At the r2SCAN level, the Ar interstitial (Ar$_{i}$) in cubic Al$_{3}$Sc (Pm-3m, no. 221) (most stable site, Ar takes a site of Al and pushes that atom out, Ar next to 9 Al and 4 Sc, host Al displaced off the lattice sites) shows a vibrational energy ħω of Ar in the fixed host (lowest of three modes) of 14 meV, a vibrational energy ħω of Ar in the fixed host (middle of three modes) of 14 meV and a vibrational energy ħω of Ar in the fixed host (highest of three modes) of 23 meV.
According to r2SCAN, the Ar interstitial (Ar$_{i}$) in cubic Mo (Im-3m, no. 229) (most favorable position, Ar 4-fold coordinated by Mo) has a vibrational energy ħω of Ar in the fixed host (lowest of three modes) of 38 meV, a vibrational energy ħω of Ar in the fixed host (middle of three modes) of 51 meV and a vibrational energy ħω of Ar in the fixed host (highest of three modes) of 51 meV.